First-principles data

[DFT-r2SCAN] Al2GeRu3(10-10) slab (P-3m1): work function φ = 4.54 eV
[DFT-r2SCAN] Al6Fe(101) slab (Cmcm), without spin polarization: work function φ = 4.25 eV
[r2SCAN+rVV10] B4U(221) slab (P4/mbm): work function φ = 3.78 eV [experiment: B4U (P4/mbm): work function = 3.4 eV (thermionic emission)]
[r2SCAN+rVV10] Ru2YZr(114) slab (P4/mmm): work function φ = 3.47 eV
[DFT-PBEsol] Al7Mg2(10-10) slab (P-31m): work function φ = 3.80 eV
[DFT-r2SCAN] TiTaAlC (P-3m1), (10-10) surface: work function φ = 4.12 eV
[DFT-r2SCAN] Fe3GaGe2 (P6/mmm), (10-10) surface: work function φ = 4.53 eV
[r2SCAN+rVV10] In3Sr(0001) slab (P63/mmc): work function φ = 3.24 eV
[DFT-r2SCAN] CrCoPt2 (P4/mmm), (101) surface: work function φ = 4.50 eV
[DFT-r2SCAN] TiPdGe (Pnma), (112) surface: work function φ = 4.56 eV
[DFT-r2SCAN] BeCoTa4(103) slab (I422), without spin polarization: work function φ = 4.08 eV
[DFT-r2SCAN] AsGeMo(20-1) slab (C2/m): work function φ = 4.64 eV
[DFT-r2SCAN] CaIr2Zr2(001) slab (I4/mmm): work function φ = 2.99 eV
[r2SCAN+rVV10] Al2CuV(101) slab (P4/mmm): work function φ = 4.28 eV
[DFT-r2SCAN] Co4GaY4(100) slab (C2/m): work function φ = 2.58 eV
[DFT-r2SCAN] Fe12Rh(13-41) slab (R-3): work function φ = 4.82 eV
[DFT-r2SCAN] Hf7N(0001) slab (R-3): work function φ = 4.43 eV
[r2SCAN+rVV10] Ge3Sb3Sc10(10-12) slab (P-62m): work function φ = 3.69 eV
[DFT-r2SCAN] L12 Ni3Sn (Pm-3m), (211) surface, no spin: work function φ = 4.53 eV
[DFT-r2SCAN] MgN6Ti5(10-1) slab (C2/m): work function φ = 2.65 eV
[DFT-r2SCAN] B2 CdSr(110) slab: work function φ = 2.85 eV
[DFT-r2SCAN] CuGa5Sc(102) slab (P4/mmm): work function φ = 4.16 eV
[r2SCAN+rVV10] HfN5Y4(310) slab (I4/m): work function φ = 1.83 eV
[DFT-r2SCAN] L12 FePd3(111) slab: work function φ = 4.92 eV
[DFT-r2SCAN] Mn3NiZr2(20-25) slab (R-3m): work function φ = 3.67 eV
[DFT-r2SCAN] HfMg2N6Ta3(0001) slab (P63/mcm): work function φ = 3.85 eV
[r2SCAN+rVV10] BaSb3Sr(001) slab (Pnna): work function φ = 3.50 eV
[DFT-r2SCAN] Ga4La3(10-10) slab (R-3): work function φ = 3.42 eV
[DFT-r2SCAN] Ga5MnV(110) slab (Cmmm): work function φ = 4.40 eV
[DFT-r2SCAN] CaMg3Nd5(30-34) slab (P63/mcm): work function φ = 3.07 eV
[DFT-r2SCAN] Ge2Ni2Zn(10-10) slab (P-3m1), without spin polarization: work function φ = 4.39 eV
[DFT-r2SCAN] Ge4Ni6Sc(11-23) slab (R-3m): work function φ = 4.46 eV